{"compound": "Fe2IrPt3Rh3", "space_group": "Cm, monoclinic", "system": "under biaxial strain of +1.5% in the (010) plane, other dimensions fixed", "method": "r²SCAN", "remark": "not the ground state", "average DOS within approximately ±0.2 eV of the Fermi level [states/eV per atom]": 1.060, "spin polarization near the Fermi level [%]": -2.56, "largest local spin magnetic moment μ_spin [μ_B]": 3.354}
{"compound": "zinc metastannate", "space_group": "R32, rhombohedral", "method": "SevenNet-l3i5 (machine-learned potential)", "frequency of the lowest Γ-point optical mode (negative values denote imaginary frequencies) [cm-1]": 80.29}
{"compound": "Kr", "space_group": "P63/mmc", "system": "+2% uniaxial strain along [1-100], other dimensions held", "method": "LDA", "frequency of the lowest Γ-point optical mode (negative values denote imaginary frequencies) [cm-1]": 28.98}
{"compound": "Ag2CuNTe4", "space_group": "P-42c, tetragonal", "method": "OFR2", "remark": "doubtful: it includes the strain energy of another functional's geometry", "formation energy from the elements [eV/atom]": 0.28}